m-ZrO2 (-101) slab in vacuum (P21/c, 8 cation layers), exchange of one O for 2 F on both faces, 1 per face per 35 Å² cell by r²SCAN+rVV10 (remark: not checked against measurements) => surface energy (mean of both faces, relative to the crystal and free HF and H2O at 0 K) 0.42 J/m², energy relative to the bulk monoclinic (P21/c) phase and free HF and H2O at 0 K 117.4 meV per cation, energy change from the bare film (per O replaced by 2 F, taking up HF and giving off H2O, negative if favorable) -2.714 eV, magnitude of the difference between its faces' vacuum levels 0.00 eV, change in ionisation energy from the bare film (from the bulk band edge, mean of both faces) 1.94 eV
m-Hf0.5Zr0.5O2 (010) slab in vacuum (P21/c, 6 cation layers), alternating Hf and Zr planes, 2 H2O adsorbed per 27 Å² cell on each surface by LDA on r²SCAN+rVV10 geometries (remark: the same calculation in r2SCAN+rVV10 missed its lab check) => surface energy (mean of both faces, relative to the crystal and free H2O at 0 K) -0.53 J/m², energy change from the bare film (per H2O taken up, negative if favorable) -1.808 eV